MEAM (force field) gives Fe3Co2Ni7 (P-4m2) (-2.4% biaxial strain in the (001) plane) a volume per atom of 11.0 Å3/atom. DFT (LDA) gives In2Ga3Al3N8 (Pm) (-0.5% biaxial strain in the (001) plane) a calculated minimum direct energy gap of 1.152 eV. DFT-PBEsol gives Fe3Co2Pt (P2/m) a DOS within ~0.2 eV of E_F of 0.758 states/eV per atom, a spin polarisation of the electronic states near the Fermi level of -51.17 % and a largest local spin magnetic moment μ_spin of 2.716 μB. DFT-PBEsol gives low quartz (SiO2) (1.5 GPa) a CBM effective mass of 0.49 m_0. Experimentally, SiO2 (amorphous) has an electron mass of 0.5 m_e (film, tunnelling effective mass, thermally grown thin oxide, Fowler-Nordheim tunnelling). DFT-PBE gives TaRuO4 (Cmmm) (remark: doubtful: it includes the strain energy of another functional's geometry) a formation energy per atom of -1.87 eV per atom. PBE+D2 gives Na2CaNI (P4/mmm) a volume per atom of 21.8 Å3/atom. DFT-PBEsol predicts that RhCuAl (P3m1) has a theoretical density of 8.091 g/cc, a mean nearest-neighbour (NN) spacing of 2.519 Å, a unit-cell parameter a of 2.756 Å, a unit cell dimension c of 6.036 Å and a ⟨d_NN⟩ (Rh site, 12-fold coordination) of 2.666 Å. DFT-PBE predicts that TaAsO5 (Pnma) (applied [100]–[001] shear of +2.4%) has a mean nearest-neighbour (NN) spacing of 1.761 Å, a shortest Ta–neighbor distance in the first coordination shell of 1.911 Å and a maximum first-shell Ta–neighbour separation r_max of 2.052 Å. PBE+D3(BJ) gives Ti2Sn2S5Te3 (Pm) (ε_biax = +1.2% in the (001) plane) a maximum first-shell Ti–neighbour separation r_max of 2.488 Å and a lattice strain Δd/d_0 of the (001) planes of -0.983 %. RPBE gives ordered AlAs0.5Sb0.5 (R3m) a volume per atom of 27.4 Å3/atom. PET-MAD-S 1.6 (machine-learned potential) gives Na2WSe4 (Fd-3m) a frequency of the lowest Γ-point optical mode (negative values denote imaginary frequencies) of 34.40 cm⁻¹. PBE+D3(BJ) predicts that Ti2VSnSe8 (P-3m1) (ε_biax = -3.6% in the (0001) plane) has a volume per atom of 20.6 Å3/atom. MACE-MPA-0 (machine-learned potential) gives CrMoN2 (P-3m1) a frequency of the lowest Γ-point optical mode (negative values denote imaginary frequencies) of 171.0 cm⁻¹. PBE+D3(BJ) gives Li2PbGeS4 (I-4) a formation energy per atom of -0.83 eV per atom. MACE-MPA-0 (machine-learned potential) gives Mg4CuO5 (I4/m) (remark: without LO-TO splitting) a top zone-centre optical mode of 475 cm⁻¹. DFT-PBE predicts that Zr4Co7Ge6 (Im-3m) (-3% uniaxial strain parallel to [001]) has a DOS within ~0.4 eV of E_F of 0.539 states/eV per atom, an energy difference ΔE with respect to the unstrained lattice of 9.474 meV atom⁻¹ and a σ_uniaxial (tensile > 0) of -7.123 GPa. DFT-PBEsol predicts that RhCd2 (P4/mmm) ((001) plane strained biaxially by +1.6%, remaining dimensions unchanged) has a calculated bandgap energy of 0.00 eV. rSCAN predicts that Mn (Im-3m) has a density of states at the Fermi level of 1.889 states/eV per atom and a mean magnitude of the group velocity on the Fermi surface of 3.649 10⁵ m/s. MACE-MPA-0 (machine-learned potential) gives GeSc2Se2Te2 (I-4m2) a volume per atom of 26.7 Å3/atom. DFT-r2SCAN gives Co3PbN (Pm-3m) a net spin moment of 0.84 μB/atom. DFT-PBE gives MgVGa2 (P-43m) a formation energy per atom of 0.21 eV per atom. DFT-PBE gives Nb7Mn6B8 (P6/m) a volume per atom of 11.0 Å3/atom. DFT-PBEsol gives PtNi3GeSi3 (Pm) (-1.2% uniaxial strain parallel to [010]) a DOS within ~0.2 eV of E_F of 0.315 states/eV per atom, an energy difference ΔE with respect to the unstrained lattice of 0.758 meV atom⁻¹ and a σ_uniaxial (tensile > 0) of -1.296 GPa. MACE-MPA-0 (machine-learned potential) predicts that Cd3HgSTe3 (Imm2) has a bulk modulus K of 36 GPa.